Computed values

r2SCAN predicts that GaZn₅Ir₉Si₃ (Amm2, #38) has a net moment of 0.0 μB per atom.
r2SCAN+rVV10 gives the (110) surface of Ba4Pt2Bi (I-42d) a surface energy of 0.5 J/m².
r2SCAN gives AgLaO₂ (R3̄m, #166) a density of 5.95 g/cm³, an energy above competing phases of 23 meV/atom and a cohesive energy of 5.49 eV/atom.
HSE06 predicts that GaAgSi₃H₂Br₂Cl (P1̄, #2) has a computed band gap of 2.8 eV.
r2SCAN predicts that W2Se3S (P63/mmc) has a volume of 21 Å³ per atom.
HSE06+D3 gives K₄CsSbTe (P4/mmm, #123) an energy of formation of -0.8 eV per atom.
r2SCAN predicts that RhSr (I4₁/amd, #141) has a computed band gap of 0.0 eV.
r2SCAN+rVV10 predicts that the (20-25) surface of TeF6 (R-3) has a surface energy of 0.1 J/m².
r2SCAN+rVV10 gives TiLi₃NaTeSe₃(210) (Pnma, #62) a surface energy of 0.4 J/m².
r2SCAN predicts that In₆Cu₇AcO₁₄(123̄2) (R3̄, #148) has an ionization potential of 4.7 eV.
In the lab, As2O5 (P212121) shows a formation enthalpy of -221.1 kcal/mol (298 K). HSE06 gives As₂O₅ (Pnna, #52) an energy of formation of -1.1 eV per atom.
r2SCAN+rVV10 gives GaAgCa₂Te₄ (P2₁/m, #11) a density of 5.13 g/cm³, an energy above competing phases of 113 meV/atom and a cohesive energy of 3.58 eV/atom.
r2SCAN+rVV10 predicts that OsAs₄ (P2₁/c, #14) has an energy of formation of -0.1 eV per atom.
r2SCAN gives KLiBa2B12Se2 (C2221) a volume of 14 Å³ per atom.
r2SCAN gives AlZn₃CuPt₉Ni₂(101) (Pmmm, #47) a surface energy of 1.6 J/m².
r2SCAN gives Au₂Cu₂O₃ (I4₁/amd, #141) a bulk modulus of 137 GPa.
r2SCAN+rVV10 predicts that SnZnCs₂Se₄ (P2/c, #13) has a computed band gap of 2.3 eV.
r2SCAN predicts that InNi₅Te₂ (I4/mmm, #139) has a shear modulus of 23 GPa and a Young's modulus of 56 GPa.
r2SCAN+rVV10 predicts that Ni₅TaTe₂ (I4/mmm, #139) has a density of 9.29 g/cm³, an energy above competing phases of 12 meV/atom, a cohesive energy of 5.00 eV/atom and a states at Fermi level of 0.52 per eV per atom.
r2SCAN, for its lowest face predicts that ordered HfTa₀.₅Nb₀.₅C₂ (R3̄m, #166) has a surface energy of 1.71 J/m² and a work function of 3.36 eV.
r2SCAN+rVV10 gives ordered Rb₀.₅Na₀.₂₅Li₀.₂₅SrI₃ (C2/m, #12) a computed band gap of 4.5 eV.
r2SCAN predicts that Mo₃Ge₂N₂ (P6̄m2, #187) has an energy of formation of -0.2 eV per atom.
r2SCAN gives Cr₃V₃C(331) (Fd3̄m, #227) (no spin) a surface energy of 3.3 J/m².
r2SCAN+rVV10 gives the (20-1) surface of KTaW2Te3 (P21/m) a work function of 4.5 eV.
Experimentally, SnMgO3 (phase not stated) has an optical gap of 3.38 eV (film, direct allowed, spray-deposited from 1:1 Mg:Sn solution, annealed at 500 C, Tauc plot). HSE06 predicts that ilmenite SnMgO₃ has a computed least direct gap of 4.73 eV and a computed band gap with spin-orbit coupling of 4.52 eV.
r2SCAN gives YSeS (P21/c) a net moment of 0.0 μB per atom.
PBEsol, at the ground state's structure gives ordered LiBaMgAlGe₀.₅Si₀.₅N₄ (P4̄, #81) an estimated depth of Ce³⁺'s 5d level below the conduction band of 0.92 eV.
PET-MAD corrected by r2SCAN, by classical dynamics gives Cu₂S (Cmcm, #63) (element: Cu, temperature: 600, vacancies: 0) a log tracer diffusion coefficient of Cu (or its upper limit) at 600 K in the perfect crystal of -5.00 log₁₀ of cm²/s and an activation energy of Cu's diffusion in the perfect crystal, in dynamics under a potential corrected by DFT of 0.19 eV.
r2SCAN gives Cu₃NbPo₄ (P4̄3m, #215) a bulk modulus of 32 GPa.
r2SCAN predicts that HgLi₂Cl₄ (Imma, #74) has an electronic permittivity by r2SCAN of 3.24.
r2SCAN+rVV10 predicts that Tl₂C₂O₄(101) (Pbam, #55) has a surface energy of 0.3 J/m².
r2SCAN gives CoNiN(100) (P4/mmm, #123) a surface energy of 1.5 J/m².